DFT results

Formula	Case	Theory	Remark	E_t − E_v (+2/0), 4H-SiC [eV]
P on C's site with added H near the interface of SiO2 on the polar faces of 4H-SiC	3.8 Å into the 4H-SiC from interface 1, the Si face, (0001), of 4H-SiC against SiO2	r2SCAN	one site in one model; the passivant doesn't stay bonded at the defect; the same calculation in HSE06 missed its lab check	0.97